Computed values

Formula & Symmetry & System & Method & Remark & Result \\
\hline
Hf2TiC3 & Immm, orthorhombic & - & DFT-LDA & - & density of states within about 0.4 eV of the Fermi level 0.157 states/eV per atom \\
cubic Laves phase YRh2 & - & - & r2SCAN+SOC & - & density of states within about 0.4 eV of the Fermi level 0.665 states/eV per atom \\
orthorhombic zirconium ruthenium phosphide & - & - & DFT (PBE) & - & density of states within about 0.4 eV of the Fermi level 0.553 states/eV per atom \\
Fe6PtAu & P4/mmm, tetragonal & neutral Fe monovacancy (VFe) (next to 8 Fe and 4 Pt), 32 atoms per supercell & DFT (PBEsol) & - & density of states within about 0.4 eV of the Fermi level 1.039 states/eV per atom; spin polarisation near the Fermi level -49.07 %; net spin moment of the cell 62.49 μB; largest spin moment on one atom 2.711 μB \\
B2 NiGa & Pm-3m & Cu substituting for Ni, 1 in 16 & revPBE & - & density of states within about 0.4 eV of the Fermi level 0.447 states/eV per atom \\
V4SnGe3H4 & P-6m2 & - & DFT (PBEsol) & - & density of states within about 0.4 eV of the Fermi level 0.488 states/eV per atom; energy of mixing from VSnH and VGeH in the P-6m2 structure 25.07 meV/atom \\
Ti3Ta3C4Si2 & P3m1, trigonal & - & DFT (PBE) & - & density of states within about 0.4 eV of the Fermi level 0.367 states/eV per atom \\
B2 MgAg & Pm-3m, cubic & - & DFT (r2SCAN) & - & density of states within about 0.4 eV of the Fermi level 0.273 states/eV per atom \\
NbWSi4 & P2_1/m, monoclinic & - & LDA (VWN) & - & density of states within about 0.4 eV of the Fermi level 0.260 states/eV per atom \\
W3Ge2Si4 & Fmm2, orthorhombic & neutral Si monovacancy (VSi) (next to 5 Si and 5 W), 27 atoms per supercell & DFT (PBE) & - & density of states within about 0.4 eV of the Fermi level 0.333 states/eV per atom \\
WSiC2 & P3m1, trigonal & vanadium dopant on a W site (site 2 of 2), 1/8 substitution & DFT (PBEsol) & doubtful: the cells may differ in a second way, such as a distortion that only some of them made, so their differences needn't come from the stated change & density of states within about 0.4 eV of the Fermi level 0.361 states/eV per atom \\
B2 PtAl & - & - & DFT (PBEsol) & - & density of states within about 0.4 eV of the Fermi level 0.341 states/eV per atom \\
LiInOTe & Pmm2, orthorhombic & Sn dopant on an In site (SnIn), 1/8 substitution & DFT (PBEsol) & - & density of states within about 0.4 eV of the Fermi level 0.177 states/eV per atom \\
211 MAX phase vanadium aluminium carbide & - & Zn dopant on an Al site (Zn_Al), Zn doping level: 25% & DFT (PBE) & - & density of states within about 0.4 eV of the Fermi level 0.583 states/eV per atom \\
Ag3Cu3Sn2 & Pmm2, orthorhombic & - & r2SCAN+rVV10 & - & density of states within about 0.4 eV of the Fermi level 0.254 states/eV per atom \\
CuZnO2 & R3m, rhombohedral & In dopant on a Zn site (InZn), In doping level: 14.3% & DFT (PBEsol) & - & density of states within about 0.4 eV of the Fermi level 0.565 states/eV per atom \\
ordered Ta0.8Nb0.2N & P-6m2, hexagonal & C dopant on a N site (CN) (site 2 of 3), C doping level: 20% & r2SCAN+SOC & - & density of states within about 0.4 eV of the Fermi level 0.264 states/eV per atom \\
HfCo2 & Fd-3m, cubic & neutral Hf monovacancy (VHf), 24 atoms per supercell & DFT (PBEsol) & - & density of states within about 0.4 eV of the Fermi level 1.242 states/eV per atom \\
titanium diantimonide & I4/mcm, tetragonal & - & DFT-LDA & doubtful: the average over energy may be far from the value at the Fermi level itself, and can even change the other way & density of states within about 0.4 eV of the Fermi level 0.419 states/eV per atom \\
RuNiAl2 & Fm-3m & Mn substituting for Ni, 1 in 8 & rev-vdW-DF2 & - & density of states within about 0.4 eV of the Fermi level 0.427 states/eV per atom \\
Ti2IrNiSi2 & P2_1/m, monoclinic & - & DFT (PBEsol) & - & density of states within about 0.4 eV of the Fermi level 0.677 states/eV per atom \\
yttrium hexaboride & Pm-3m, cubic & - & DFT (r2SCAN) & - & density of states within about 0.4 eV of the Fermi level 0.116 states/eV per atom \\
ordered Hf0.25Ti0.75Si2 & C222, orthorhombic & - & DFT-LDA & - & density of states within about 0.4 eV of the Fermi level 0.335 states/eV per atom \\
Ag5Pb2O6 & P-31m, trigonal & - & DFT (PBE) & - & density of states within about 0.4 eV of the Fermi level 0.117 states/eV per atom \\